{"formula": "tetragonal Fe4Ni15Ir", "sg": "#123", "xc": "DFT (r2SCAN)", "magnetic moment at the Ir site [Bohr magnetons]": 0.77}
{"formula": "tetragonal Ni15CuGe4", "sg": "#123", "xc": "DFT (r2SCAN)", "magnetic moment at the Cu site [Bohr magnetons]": 0.04}